Simulation summary

| crystal | space group | system | theory | calculated E_gap [eV] | expt. |
|---|---|---|---|---|---|
| monoclinic Al2TaVO8 | P2 | on the lattice of Al2TaNbO8 | DFT (PBEsol) | 1.65 | - |
| rocksalt cadmium selenide | - | - | r2SCAN+D4 | 0.00 | CdSe (P63mc): band gap 1.74 eV (300 K) |